First-principles data

Within PBE+D3(BJ), rhombohedral BiSbTe3 (space group No. 160) is found to have an atomic volume of 32.5 Å³ per atom.
A vanadium-on-Cd substitution in tetragonal ordered CdTe0.5Se0.5 (space group No. 115) (substitution level 1/16) was studied in r²SCAN+rVV10, where its ΔE_sub equals 0.53 eV.